crystal & space group & expt. & theory & ΔH$_{f}$ [eV atom⁻¹] \\
\hline
tantalum monoxide & C2/m & - & r²SCAN & -1.93 \\
wurtzite MnTe & P63mc & MnTe (P63/mmc): formation enthalpy -108.7 kJ/mol (298 K) & HSE06 & -0.74 \\
NdCu3Ni4O12 & R-3 & - & r²SCAN & -1.20 \\
O2 Rb1 Y1 & P6$_{3}$/mmc & - & r²SCAN & -2.96 \\
Al17 Co21 Pd1 Te2 & R3m & - & r²SCAN & -0.42 \\
Ge16 Rh6 Ru25 Ti17 & I$\bar{4}$3m & - & r²SCAN & -0.73 \\
Na1 O3 W1 & Cmcm & - & r²SCAN & -2.25 \\
lanthanum & Fm$\bar{3}$m & - & r²SCAN+rVV10 & 0.07 \\